Computed values

Compound & Space group & System & Functional & Remark & (+/0) CTL above the VBM [eV] & (+/0) CTL below the CBM [eV] \\
\hline
wurtzite GaN & P63mc & Cu on Ga's site, net spin 3 μB at charge +1 and 2 μB at charge 0 & r2SCAN & this method missed its lab check & 0.14 & 2.22 \\